hexagonal Mn3 Si1 W2 (space group P6_3/mmc, hexagonal), no spin by DFT (r2SCAN) (remark: doubtful: it includes the strain energy of another functional's geometry) → total energy relative to the ferromagnetically initialized calculation 322.0 meV per Mn atom
MnO2 (space group I4/m), no spin by revPBE (remark: doubtful: it includes the strain energy of another functional's geometry) → total energy relative to the ferromagnetically initialized calculation 905.4 meV per Mn atom
CaMn2P2 (space group P-3m1), no spin by DFT-PBE (remark: doubtful: it includes the strain energy of another functional's geometry) → total energy relative to the ferromagnetically initialized calculation 140.7 meV per Mn atom
hexagonal Mg1 Mn6 Sn6 (space group P6/mmm, hexagonal), spins alternating (10-11) planes by DFT (r2SCAN) (remark: doubtful: it includes the strain energy of another functional's geometry) → total energy relative to the ferromagnetically initialized calculation 24.26 meV per Mn atom
tetragonal Ca1 Mn2 Pb2 (space group I4/mmm, tetragonal), spins alternating (100) planes by WC (remark: doubtful: it includes the strain energy of another functional's geometry) → total energy relative to the ferromagnetically initialized calculation -121.7 meV per Mn atom
CaMnO3 (space group Pnma), no spin by DFT (r2SCAN) → total energy relative to the ferromagnetically initialized calculation 1903 meV per Mn atom
cubic Mn1 Se2 (space group Pa-3, cubic), no spin by DFT-PBE → total energy relative to the ferromagnetically initialized calculation 284.4 meV per Mn atom
cubic C1 Mn3 Zn1 (space group Pm-3m, cubic), no spin by DFT-PBE (remark: doubtful: it includes the strain energy of another functional's geometry) → total energy relative to the ferromagnetically initialized calculation 219.3 meV per Mn atom